DFT results

r2SCAN with independent particles and HSE06's gap, at long wavelengths gives monoclinic BeB₂O₄ in Pc, no. 7 (gap: HSE06, wavelength: 589, thickness: 500) an independent-particle refractive index in the long-wavelength limit of 1.68 and an independent-particle birefringence Δn in the long-wavelength limit of 0.005.
r2SCAN with independent particles and HSE06's gap, at long wavelengths gives triclinic Cs₅GeO₃(NH)(NH₂) in P1, no. 1 (gap: HSE06, wavelength: 589, thickness: 500) an independent-particle refractive index in the long-wavelength limit of 1.78 and an independent-particle birefringence Δn in the long-wavelength limit of 0.037.
r2SCAN with independent particles and G0W0's gap, at long wavelengths predicts that SrCaSi2F12 in R-3m (gap: G0W0, wavelength: 157, thickness: 500) has an independent-particle refractive index in the long-wavelength limit of 1.40 and an independent-particle birefringence Δn in the long-wavelength limit of 0.016.